Calculated properties

## ZnMg$_4$S$_4$Se [R3m]
r²SCAN results
CBM effective mass: 0.22 m_0

## Bi$_4$Ir$_4$TeS$_3$ [R3]
LAK results
CBM effective mass: 0.55 m_0

## Zn$_4$Cd$_3$S$_5$Se$_2$ [R3m]
PBEsol results
CBM effective mass: 0.11 m_0

## AgSbS$_{16}$F$_6$ [C2/c], at p = 1 GPa
LDA results
CBM effective mass: 2.97 m_0

## Y$_2$C$_3$N$_6$ [C2/m], +2.4% (001) biaxial strain
PBEsol results
CBM effective mass: 0.76 m_0

## Cu2MgGeSe4 [I-4]
WC results
CBM effective mass: 0.07 m_0

## Mg2HgZnSeTe3 [Amm2]
vdW-DF-C09 results
CBM effective mass: 0.08 m_0

## AlGaPAs [P3m1], -1.5% (0001) biaxial strain
LDA (VWN) results
CBM effective mass: 0.25 m_0